intermetallic PdAg5 (100) surface in Cmmm, 8.1 Å thick
functional: EAM (force field)
surface energy σ: 1.06 J/m^2

intermetallic ZrRh2Cu in P4/mmm, Pt_Cu, site fraction 1/8
functional: r²SCAN
lattice parameter a: 4.007 Å
lattice constant c: 3.702 Å
average distance from the dopant site to its 12 nearest neighbors: 2.787 Å
volumetric strain based on volume per atom: 0.697 %

Zn5Cd2S5Te2 in R3m, Cl_S (site 1 of 5), site fraction 1/15
functional: HSE
remark: doubtful
net μ_spin per cell: 0.000 μB
largest local spin magnetic moment μ_spin: 0.000 μB

In6TeSe3S4 in P1
functional: r²SCAN
theoretical density: 5.674 g/cm³
average distance from each atom to its closest neighbor: 2.697 Å
lattice parameter a: 6.778 Å
b: 7.840 Å
lattice constant c: 7.901 Å
mean Se–neighbor distance (4 nearest neighbors): 2.777 Å

strontium manganese iridium phosphide (SrMnIrP2) in I-4m2, (100) slab, 5.9 Å thick
functional: r²SCAN
density of electronic states g(E) within roughly 0.2 eV on either side of the Fermi level: 0.568 states/eV per atom
degree of spin polarisation around E_F: -32.93 %
largest local spin magnetic moment μ_spin: 3.133 μB

intermetallic SrCa2Zn2 in P4/mbm, Cd_Ca, with 6.25% cadmium
functional: GGA-PBEsol
density of electronic states g(E) within roughly 0.4 eV on either side of the Fermi level: 0.770 states/eV per atom

NbFe4B2 in Cmmm, (100) surface, 6.7 Å film
functional: GGA-PBEsol
net magnetic moment μ: 0.73 μB/atom

intermetallic CaIr2Zn4 in I4/mmm, neutral V_Ir, supercell size: 28 atoms, reference: pure elements
functional: r²SCAN+SOC
remark: doubtful: it includes the strain energy of another functional's geometry
formation energy: 2.01 eV

indium gallium telluride (InGa2Te4) in I-42m, (101) slab, 10.9 Å thick
functional: AM05
computed smallest valence-to-conduction band gap at the same k-point: 0.264 eV

TaNb2MoC2 in P3m1, B substituting for C (next to 6 Nb), 1 in 8
functional: optPBE-vdW
remark: doubtful: it includes the strain energy of another functional's geometry
ΔE_sub: 0.62 eV

cadmium zinc sulfide (CdZnS2) in Cm, (010) slab, 9.8 Å thick
functional: GGA-PBEsol
surface energy σ: 0.46 J/m^2

Y2PtAl in P4/mmm, (110) surface, 12.5 Å film
functional: HSE
remark: doubtful: it includes the strain energy of another functional's geometry
surface energy σ: 1.21 J/m^2

Rh2PtNi in P4/mmm, Cu substituting for Ni, 1 in 8
functional: r²SCAN
density of electronic states g(E) within roughly 0.4 eV on either side of the Fermi level: 1.147 states/eV per atom
degree of spin polarisation around E_F: -34.06 %
net μ_spin per cell: 16.54 μB
largest local spin magnetic moment μ_spin: 1.056 μB

Ga2BAs2Sb (100) surface in Imm2, 9.7 Å thick
functional: HSEsol+SOC
remark: doubtful: it includes the strain energy of another functional's geometry
surface energy σ: 0.82 J/m^2

intermetallic BaCuBi (11-20) surface in P-6m2, 11.6 Å thick
functional: HSE
computed smallest valence-to-conduction band gap at the same k-point: 0.514 eV

intermetallic Co2AgCu (100) surface in I4/mmm, 3.6 Å thick
functional: vdW-DF
density of electronic states g(E) within roughly 0.2 eV on either side of the Fermi level: 1.167 states/eV per atom
largest local spin magnetic moment μ_spin: 1.824 μB

SnGe5SSe5 in Pm, neutral V_Se (site 5 of 5), supercell size: 24 atoms, reference: pure elements
functional: LDA
remark: doubtful: it includes the strain energy of another functional's geometry
formation energy: 2.71 eV

Hf2TiCN2 in P-3m1, neutral Ti vacancy, 24-atom cell, from the pure elements
functional: r²SCAN
formation energy: 3.29 eV

calcium zinc germanide (CaZn3Ge2) in C2/m
functional: HSE12s
computed band gap: 0.00 eV

nickel tin antimonide (Ni2SnSb) in P-6m2, (11-20) slab, 5.9 Å thick
functional: r²SCAN
average distance from each atom to its closest neighbor: 2.504 Å
film thickness t from the outermost nuclear positions: 3.989 Å
minimum interatomic distance: 2.454 Å

SrAg2GaGe in I4mm, Cu substituting for Ag, 1 in 10
functional: HSE
density of electronic states g(E) within roughly 0.4 eV on either side of the Fermi level: 0.328 states/eV per atom

Cd4MgS3Se2 in Cm, Pb_Cd (site 4 of 4), site fraction 1/16
functional: SevenNet-l3i5 (machine-learned potential)
ΔE_sub: 0.65 eV

Cd3ZnGe4N8 in P1
functional: SevenNet-0 (machine-learned potential)
aggregate shear-wave velocity V_S: 3.179 km/s
elastic Debye temperature θ_D: 448.4 K

Sn4Cd3ZnAs6Sb2 in P1
functional: PET-MAD-S 1.6+D3(BJ) (machine-learned potential)
ΔH_f: -0.15 eV atom⁻¹